Computed values

tetragonal Na3MgPd2Hg4 (#127), wavelength: 633, thickness: 10
functional: PBEsol
b* value: 5
CIELAB chroma: 5
integrated solar absorptance A_sol of an optically flat surface: 30 %
visible light transmission (VLT) at 10 nm film thickness: 32 %
bandwidth of hyperbolic dispersion: 0.00 eV
reflectance difference between polarizations at 633 nm: 6 points